Within rev-vdW-DF2//r²SCAN+rVV10, the reaction P2(g) → P2* (adsorption of a growth species) on hydrogen-terminated (001) surface of InP with 2×2 periodicity (one H on each dimer, 1.39 nm² cell) (remark: not checked against measurements) is found to have an adsorption energy (negative if bound) of -0.78 eV.
Within rev-vdW-DF2//r²SCAN+rVV10, AlMe2Cl adsorbed on amorphous SiO2 with 4.1 Si-CH3 per nm² (molecularly adsorbed at 0.69 per nm²) (remark: not checked against measurements; one small patch, and a learned potential made the glass) is found to have an adsorption energy with respect to 1/2 (AlMe2Cl)2(g) of -0.23 eV.
Within r²SCAN+rVV10, one H2O molecule on free-standing monolayer h-BN with a divacancy (remark: r2SCAN+rVV10 missed its lab check on the few such cases measured; the molecule can also react with the sheet) is found to have a ΔE_ads in the physisorption well (negative when bound) of -0.272 eV.
The reaction GaCH3(g) → GaCH3* (adsorption of a growth species) on clean GaAs(001) with the c(4×4)β reconstruction (1.28 nm² simulation cell) was studied in RPBE//r²SCAN+rVV10 (remark: not checked against measurements; includes a rearrangement of the surface), where its E_ads (negative for exothermic adsorption) equals -1.11 eV.
Within rev-vdW-DF2//r²SCAN+rVV10, AlCl3 adsorption complex on hydroxylated wz-ZnO(10-10) (3.0 terminal OH/nm², 3.0 bridging OH/nm², 3.0 H2O/nm²) (molecularly adsorbed at 0.75 per nm²) (remark: not checked against measurements; a bond of the surface opens) is found to have an E_ads (vs. ½ Al2Cl6) of -1.60 eV.
Within HSE06-D3//r²SCAN+rVV10, AlMe3 adsorbed on AlN(10-10), with one OH on each top Al and one H on each top N (molecularly adsorbed at 1.08 per nm²) (remark: not checked against measurements; the surface is metastable, as it has a lower form) is found to have an adsorption energy relative to ½ Al2Me6 of -0.97 eV.
Within r²SCAN+rVV10, the reaction InCH3(g) → InCH3* (adsorption of a growth species) on H-covered GaP(001)-2×2 (one H on each dimer, 1.18 nm² cell) (remark: not checked against measurements) is found to have an adsorption energy (negative if bound) of -0.82 eV.
O_ad on the (111) face of Cu (O at 2.0 at./nm², strongest binding site) was studied in RPBE on rescaled rev-vdW-DF2 geometries (remark: the same calculation in rev-vdW-DF2 missed its lab check on pure metals), where its E_ads(O) vs. H2O(g) − H2(g) (exothermic if < 0) equals 0.98 eV.
Within RPBE-D3//r²SCAN+rVV10, AlMe3 adsorbed on GaN(10-10), with one OH on each top Ga and one H on each top N (molecularly adsorbed at 1.01 per nm²) (remark: not checked against measurements) is found to have an adsorption energy relative to ½ Al2Me6 of -0.81 eV.